DFT results

Compound & Space group & expt. & Theory & Remark & Bulk modulus K [GPa] \\
\hline
Ir$_3$RuW$_4$ & Fmm2, orthorhombic & - & PET-OMAD-S (machine-learned potential) & - & 325 \\
HgZn2CdS4 & Pm & - & Stillinger-Weber (force field) & - & 83 \\
AlHg$_2$CuTe$_4$ & Pmn2$_1$, orthorhombic & - & PET-OMat-S (machine-learned potential) & - & 40 \\
Ti3Ni3GeSi2 & P-62m & - & MACE-MPA-0 (machine-learned potential) & - & 149 \\
AuRa$_2$O$_3$ & Immm, orthorhombic & - & PBEsol & - & 81 \\
La2Fe2CSi2 & C2/m & - & PET-OMat-S (machine-learned potential) & - & 98 \\
Ni$_2$Pt$_2$CoMn & P2/m, monoclinic & - & SevenNet-0 (machine-learned potential) & - & 144 \\
KSeO$_4$F & P$\bar{1}$, triclinic & - & SevenNet-l3i5 (machine-learned potential) & - & 14 \\
Al$_5$Ni$_3$Ru$_2$ & Cmmm, orthorhombic & - & MACE-MPA-0 (machine-learned potential) & - & 183 \\
CuAg$_6$Au$_5$ & Immm, orthorhombic & - & PBEsol & - & 145 \\
CuHg2AlSe4 & Pmn21 & - & PET-OMat-S (machine-learned potential) & - & 50 \\
GaInIr$_2$ & P4/mmm, tetragonal & - & MACE-MPA-0 (machine-learned potential) & - & 209 \\
AuFeSb$_4$ & P2$_1$/c, monoclinic & - & MACE-MPA-0 (machine-learned potential) & - & 64 \\
CuAgCo$_2$ & P3m1, trigonal & - & SevenNet-l3i5 (machine-learned potential) & - & 157 \\
Al$_3$Au$_2$RhHf$_3$ & P$\bar{6}$2m, hexagonal & - & PBEsol & - & 160 \\
InAuCu$_7$ & Imm2, orthorhombic & - & PET-MAD-S 1.6 (machine-learned potential) & - & 122 \\
SnNb$_2$Ba$_3$O$_9$ & P$\bar{3}$m1, trigonal & - & SevenNet-0 (machine-learned potential) & - & 121 \\
GaIr$_2$Ca$_2$Si & P4mm, tetragonal & - & PBEsol & - & 77 \\
HgCd$_5$Te$_6$ & P31m, trigonal & - & Stillinger-Weber (force field) & - & 43 \\
Sn$_2$HgCdNa$_4$Se$_8$ & P$\bar{4}$2m, tetragonal & - & PET-OMAD-S (machine-learned potential) & - & 28 \\
La$_4$SrBa$_2$O$_9$ & R3, rhombohedral & - & MACE-MPA-0 (machine-learned potential) & - & 86 \\
Na$_3$SeH & Pm$\bar{3}$m, cubic & - & PBEsol+D3(BJ) & - & 34 \\
Al$_3$Sr$_2$ & Cmcm, orthorhombic & - & PET-OMAD-S (machine-learned potential) & - & 31 \\
Nb$_2$C (diniobium carbide) & Pnma, orthorhombic & - & HSE06 & - & 252 \\
VNb$_2$C$_2$ & C2/m, monoclinic & - & PBEsol & - & 240 \\
MgAc2O4 & I4/mmm & - & MACE-MPA-0 (machine-learned potential) & - & 124 \\
NbHf$_2$VC$_4$ & C2/m, monoclinic & - & PBEsol & - & 280 \\
PdIrGe$_2$ & Pmn2$_1$, orthorhombic & - & SevenNet-l3i5 (machine-learned potential) & - & 139 \\
3R-tungsten diselenide & R3m, rhombohedral & WSe2 (P63/mmc): bulk modulus = 72 GPa & MACE-MPA-0+D3(BJ) (machine-learned potential) & - & 64 \\
Mo$_5$Ta$_4$ & I4/mmm, tetragonal & - & EAM (force field) & - & 232 \\
AlAgSc & P$\bar{6}$2c, hexagonal & - & PET-OMAD-S (machine-learned potential) & doubtful & 88 \\
MoV$_2$Nb$_8$ & C2/m, monoclinic & - & PBEsol & - & 190 \\